crystal & symmetry & functional & volume [A^3/atom] \\
\hline
Ba$_{3}$Zn$_{2}$Sb$_{4}$ & C2/m, monoclinic & DFT (r2SCAN) & 33.8 \\